Simulation summary

According to rigid-ion Morse (force field), triclinic Mg2SiGeO6 in P1, No. 1 (-1.5% strain applied along the [001] axis) (remark: doubtful: it relaxed to a cell whose proportions differ from the given one's by over 8%) has a mean atomic volume of 10.4 Å^3/atom.